bare Cu(111), reaction Ru(EtCp)(dmpd) → C14H19Ru* + H* (by C-H scission; Ru(EtCp)(dmpd) = (2,4-dimethylpentadienyl)(ethylcyclopentadienyl)ruthenium) at a full inhibitor layer of butanethiol (bound by BuSH → C4H9S* + ½ H2; 6.1 per nm²), 1.48 nm² cell / r²SCAN+rVV10 (remark: not checked against measurements; a surface atom is drawn up, over an unknown barrier; from a constrained structure, not a true saddle; includes a rearrangement of the surface; the inhibitors move aside, over an unknown barrier) / transition-state energy referenced to the reactants at infinite separation 4.13 eV / barrier height measured from the adsorbed state 4.56 eV / E_TS(inhibited) − E_TS(uninhibited), each at its best site 4.21 eV
clean (0001) facet of Ru, bis(ethylcyclopentadienyl)ruthenium adsorbed on a full inhibitor layer of (3-aminopropyl)triethoxysilane (bound by APTES → SiC9H22NO3* + ½ H2; 1.3 per nm²), less one molecule per cell,, 1.57 nm² surface unit cell, gas-phase pressure of 10 Pa / transition-state theory on rev-vdW-DF2//r²SCAN+rVV10 (remark: not checked against measurements; with estimated vibrations) / log10 of the equilibrium fractional coverage by the intact molecule at 250 °C, ignoring reactions 0.0
bare W(110), reaction C2H5S* + H2O → C2H6S + OH* at a full inhibitor layer of diethyl sulfide (bound by Et2S → C2H5S* + C2H5*; 2.7 per nm²), 1.48 nm² cell, gas at 10 Pa / transition-state theory on r²SCAN+rVV10 (remark: this method missed its lab check on layers' densities and losses; the reference surface relaxed to a lower form) / log10(k_des/s⁻¹) of the gaseous product at 250 °C 2.7 / base-10 logarithm of the reactive sticking coefficient, 250 °C -15.5
OH-terminated amorphous HfO2 (6.7 OH nm⁻²), reaction O-H* + Hf(NMe2)4 → O-Hf(NMe2)3* + HNMe2 (Hf(NMe2)4 = tetrakis(dimethylamido)hafnium) at a full inhibitor layer of phenylphosphonic acid (bound by PhPO3H2 + OH* → PC6H5O3* + H* + H2O; 3.3 per nm²), slab cell with a surface area of 1.19 nm² / HSE06-D3(BJ)//r²SCAN+rVV10 (remark: not checked against measurements; a lower path may exist; one patch of a glass that a learned potential made) / transition-state energy referenced to the reactants at infinite separation 1.68 eV / barrier height measured from the adsorbed state 2.74 eV / E_TS(inhibited) − E_TS(uninhibited), each at its best site 3.73 eV
clean (110) facet of Mo, MoCl5 adsorbed on a full inhibitor layer of (dimethylamino)dimethyl(octyl)silane (bound by SiMe2(nOct)(NMe2) → SiC12H28N* + ½ H2; 2.6 per nm²), less one molecule per cell,, slab cell with a surface area of 1.54 nm² / optB88-vdW//r²SCAN+rVV10 (remark: not checked against measurements; the inhibitors move aside, over an unknown barrier) / adsorption energy for molecular (undissociated) adsorption, negative if favourable -6.38 eV
amorphous MoO3 surface bearing 4.1 OH groups per square nanometer, a model of the native oxide on Mo metal, H2O adsorbed on a full inhibitor layer of butylphosphonic acid (bound by BuPO3H2 + OH* → PC4H10O3* + H2O; 3.4 per nm²), slab cell with a surface area of 1.46 nm² / transition-state theory on rev-vdW-DF2//r²SCAN+rVV10 (remark: r2SCAN+rVV10 missed its lab check on layers' densities and losses; one patch of a glass that a learned potential made) / Arrhenius activation energy for molecular desorption (250 °C) 0.31 eV / log10[k_des,mol (s⁻¹)] at 150 °C 11.7 / log10[k_des,mol (s⁻¹)] at 250 °C 12.4 / log10[k_des,mol (s⁻¹)] at 350 °C 12.9
α-cristobalite SiO2(101) with 4.9 single silanols per nm², reaction O-H* + MoCl5 → O-MoCl4* + HCl, 1.63 nm² cell, gas at 10 Pa / transition-state theory on rev-vdW-DF2//r²SCAN+rVV10 (remark: this method missed its lab check on sticking probabilities; a lower path may exist; a proton moves first, over the path's highest saddle; includes a surface proton's move) / log₁₀ of the net reaction rate per surface site (s⁻¹) at 150 °C, side reactions ignored 1.1 / log₁₀ of the net reaction rate per surface site (s⁻¹) at 250 °C, side reactions ignored 0.4 / log₁₀ of the net reaction rate per surface site (s⁻¹) at 350 °C, side reactions ignored 0.0 / log₁₀ of the net reaction rate per surface site (s⁻¹) at 450 °C, side reactions ignored -0.2
clean TiN(100), reaction [C7H6O]* + Ru(tmm)(CO)3 → [C7H6O]Ru(tmm)(CO)2* + CO (Ru(tmm)(CO)3 = tricarbonyl(trimethylenemethane)ruthenium) at a full inhibitor layer of benzaldehyde (bound by benzaldehyde → benzaldehyde*; 2.2 per nm²), less one molecule per cell,, slab cell with a surface area of 1.78 nm² / optB88-vdW//r²SCAN+rVV10 (remark: not checked against measurements) / reaction energy with the products still adsorbed, referenced to the separated reactants 0.15 eV